Simulation summary

compound  symmetry  system  functional  remark  result
amorphous In-Ga mixed oxide with a molar In-to-Ga ratio of 1:5  -  Ga atom (bonded to 4 O at 1.81 to 1.88 Å) (the higher in coupling of 2 such), defect-free, quenched sample 8  r²SCAN with semicore states  such values missed their lab check; a learned potential made the glass  NQCC C_Q for Ga-71 18.8 MHz
Ge(100)-(2×1), with one I on each dimer atom  -  etch step (*Ge)2(*GeI)GeI + HF(g) → (*Ge)2(*GeI)GeF + HI(g) (HF replacing I), 1.28 nm² cell  r²SCAN+rVV10  this method missed its lab check on barriers  activation energy from the adsorbed state 1.20 eV; TS energy relative to separated reactants 0.97 eV; reverse barrier from the adsorbed products 0.84 eV
one Br atom on free-standing graphene with a divacancy whose 4 rim atoms each carry one H  -  -  RPBE-D3(0) on r²SCAN+rVV10 geometries  r2SCAN+rVV10 missed the one such barrier measured; partly strain, at r2SCAN+rVV10's lattice constant  energy of the membrane-crossing transition state relative to the separated atom and sheet 3.33 eV; energy at the penetration saddle point, ½ Br2 reference 4.45 eV; energy at the transition state for passing through, with respect to adsorption on the pristine sheet 4.13 eV
cubic Mo  #229  Sn_Mo at a ⟨100⟩-type edge dislocation, Burgers vector ⟨100⟩, line along ⟨011⟩, glide plane (011), one defect per 8.9 Å of line  PBEsol  the same calculation in r2SCAN missed its lab check in other metals  binding energy to the dislocation (positive = attractive) 1.44 eV
the reaction SiClI3* → SiClI2* + I* on Si-terminated HfSi(210) (axes b < c < a)  -  -  harmonic transition-state theory on RPBE//rev-vdW-DF2  it probably has a faster way to split  log10 k_b (s⁻¹ per site, unit coverages) at 300 °C 2.4; log10 γ at 300 °C, γ = reaction probability per gas-surface collision 0.0
TS(Si(OCH3)4 + O → Si(OCH2)(OCH3)3 + OH, gas-phase abstraction)  -  triplet path  ωB97X-D3(BJ)  -  r(C–H) for the bond being broken 1.23 Å; order of the breaking carbon-hydrogen bond from Mayer analysis 0.69; O···H separation in the nascent bond 1.32 Å; Mayer bond order between the bond-forming O and H atoms 0.38
reaction Ti(N(CH3)2)2Cl2* → Ti(N(CH3)2)Cl2* + N(CH3)2* on Al-terminated Al3Ti(110) precovered with 5.0 C2H5 per nm²  -  1.4 nm² cell  r²SCAN+rVV10//rev-vdW-DF2  the same calculation in rev-vdW-DF2 missed its lab check on clean surfaces' barriers; the barrier may be too high, as the path starts above the reactants' lowest state; the saddle has no imaginary mode on a rigid slab; the program warned about an electronic state; the layer rearranges into a higher form than its reference, and a lower one may exist  activation energy from the adsorbed reactant 2.19 eV; energy of the activated complex relative to the reactant in the gas phase 1.64 eV
zinc-blende InP  #216  defect pair of N replacing P and interstitial H, charge 0, C3v symmetry, atom: the defect's N, with 1 H and 3 In as neighbours  r2SCAN  -  largest wavenumber from the one-atom partial Hessian (rest of the lattice frozen) 848 cm-1; Einstein-oscillator wavenumber ν̃_E for one atom vibrating along its second-stiffest axis in an otherwise rigid lattice 455 cm-1; lowest vibrational wavenumber from the single-atom partial Hessian (all other atoms frozen) 454 cm-1
Mo₁ on 1.5% biaxially strained (tensile) monolayer WSe2  -  -  PBEsol  the same calculation in r2SCAN+rVV10 missed its lab check on metal adatoms; a closer site of lower spin may have been missed  adatom adsorption energy, E_ads = E(slab+atom) − E(slab) − E(atom) -1.003 eV
amorphous Ga-Zn mixed oxide with a molar Ga-to-Zn ratio of 1:5  -  O atom (bonded to 4 Zn at 1.94 to 2.06 Å), defect-free, quenched sample 6  r²SCAN with semicore states  such values missed their lab check; a learned potential made the glass  ¹⁷O quadrupolar coupling constant C_Q 2.51 MHz
β-Si3N4(10-10) (NH2: 4.5 nm⁻², NH: 4.5 nm⁻²)  -  band of the wag of NH2 bonded to Hf and Si (mixed with the twist of NH2 bonded to Hf and Si; one mode per cell) at the reacting site after the step N-H* + HfCl4 → N-HfCl3* + HCl, 1.3 nm² cell  r²SCAN+rVV10  such values missed their lab check in r2SCAN+rVV10; the product may have lower forms  wave number (harmonic) 979 cm-1; harmonic frequency ω of the deuterated analog (D for H) 772 cm-1
Si–H hydrolysis of SiH3-H (aqueous, NH3-assisted)  -  3 further explicit waters, etchant at 1 mol/L, associative path  DLPNO-CCSD(T)/CBS//B3LYP-D4 plus ωB97M-V/SMD solvation  this method missed its lab check; in ωB97M-V/SMD it lies below a neighboring minimum, so is no barrier from that side  ΔG‡ for H transfer via TS3 measured from the separated reactants at 25 °C 89.7 kJ mol⁻¹
MoP  P-6m2  Fe migration by the interstitial mechanism  r2SCAN  -  QTAIM charge of Fe in the ground-state configuration -0.23 e; magnetic moment of Fe in the lowest-energy state 1.12 Bohr magnetons; ΔV_rel (ground state) 12.9 Å³; nearest iron-phosphorus separation in the lowest-energy state 2.05 Å; nearest iron-molybdenum separation in the lowest-energy state 2.54 Å
post-reaction complex of the ligand exchange VCl4 + Al(C2H5)3 → V(C2H5)Cl3 + Al(C2H5)2Cl in the gas phase  -  doublet  r²SCAN-D4//ωB97X-D3(BJ)  not checked against measurements  enthalpy change from the free reactants at 298 K -138.0 kJ mol⁻¹
AlN in the layered hexagonal phase constrained to stay flat, with P replacing 4.17% of the anions  -  stress-free, Al48P2N46 cell  r²SCAN+rVV10  not checked against measurements  ΔE relative to wurtzite 291.7 meV per formula unit
a-HfO2 with OH coverage of 6.7 nm⁻²  -  Si atom (in Br3Si; bonded to 3 Br, and to O of the surface) of reacted SiBr4 (split into Br3Si (on O) and Br (on Hf)), coverage 0.84 per nm²  PBEsol ΔSCF on r²SCAN+rVV10 geometries  its lab check passed, but had no case like this; one small patch, and a learned potential made the glass; other products may be lower  binding energy E_b of the silicon 2p3/2 level with respect to the vacuum level of the surface without adsorbates (calibrated to one measured line) 107.03 eV
ZnTe (F-43m) with Ga on 1.56% of the Zn sites (2.8×10²⁰ cm⁻³)  -  periodic array of neutral dopants, at the undoped r2SCAN+rVV10 lattice, no spin-orbit coupling  TASK on r²SCAN geometries  not checked against measurements; one dopant per cell can't show mixed charge states  number of free carriers per dopant atom in the host bands 0.00
orthorhombic TiSi2  #70  self-supporting film (orientation (111), thickness 1.24 nm), with a the shortest axis and c the longest, 20 atomic layers, both faces Si-terminated and cut 0.28 Å above the next Si layer, with 4.4 N atoms/nm² adsorbed in an ordered layer on the top face  RPBE on rescaled r²SCAN geometries  this method missed its lab check on elements' work functions  mean work function φ (upper and lower surfaces) 4.75 eV
pristine surface of amorphous Al2O3  -  F atom (in F5W; bonded to W, and to Al of the surface; F-W 2.00 Å, F-surface Al 1.99 Å) of reacted WF6 (split into F5W (on Al and O) and F (on Al)), coverage 0.90 per nm²  r²SCAN on r²SCAN+rVV10 geometries  one small patch, and a learned potential made the glass; other products may be lower  ground-state q_Bader(F) -0.71 e
SiH4* + F* → SiH3* + HF* on Rh(111) (11.9 F/nm² precoverage)  -  1.01 nm² cell  harmonic transition-state theory on RPBE//rev-vdW-DF2  an adsorbed state may be short-lived; a lower path, on which other bonds change too, may exist  log10 k_b (s⁻¹ per site, unit coverages) at 300 °C -11.8
bond-breaking step Al(CH3)2Cl* → Al(CH3)Cl* + CH3* on Al/Ni-terminated NiAl(110) with a pre-adsorbed iPr-dad layer of 1.2 nm⁻²  -  1.64 nm² cell, iPr-dad: 1,4-diisopropyl-1,4-diazabutadiene  RPBE//rev-vdW-DF2  -  energy of the activated complex relative to the reactant in the gas phase 0.61 eV
Al3Ir  P63/mmc  free-standing 0.6 nm diameter [2-1-10] nanowire, 8 atoms per repeat, as Al6Ir2  PBEsol on rescaled r²SCAN geometries  this method missed its lab check on elements' work functions  Φ 4.24 eV
lanthanum-doped, cation-deficient ZnO, hexagonal BN-like polymorph with planarity enforced, 8.33% dopant and 4.17% compensating vacancies on cation sites  -  stress-free, one quasi-random Zn42La4O48 cell  r²SCAN+rVV10  not checked against measurements  ΔE relative to wurtzite 116.8 meV per formula unit
wurtzite GaN  #186  interstitial Mo, charge +1, spin 1/2, about C3v symmetry, nucleus: Ga with 4 N at 1.92 to 1.95 Å, 4.13 Å from the atom with the most spin, mean of 3 alike  HSE06  -  ⁶⁹Ga quadrupole coupling constant 4.70 MHz; quadrupolar asymmetry parameter η_Q 0.03; net spin within the atom's Voronoi cell 0.001 electrons; p-orbital spin population in the atom's PAW sphere -0.001 electrons; d-orbital spin population in the atom's PAW sphere 0.001 electrons